DFT results

HgPd8K3 (P3m1, trigonal) was studied in r²SCAN, where its formation enthalpy equals -0.01 eV atom⁻¹.
Within HSE, Zr2Ba3Se2S5 (P4_2/mnm, tetragonal) is found to have a calculated energy band gap of 1.40 eV.